[TeO2(HO2)2(OH)2]2- in aqueous media (octahedral, singlet, ligand bound by 2 O, protonated at O ×2; ligand, in any protonation state: peroxide) was studied in B3LYP-D4/C-PCM with no outer waters, where its bond length from Te to the ligand's O equals 2.103 Å, its bond length from Te to oxo equals 1.880 Å and its bond length from Te to hydroxide equals 2.012 Å.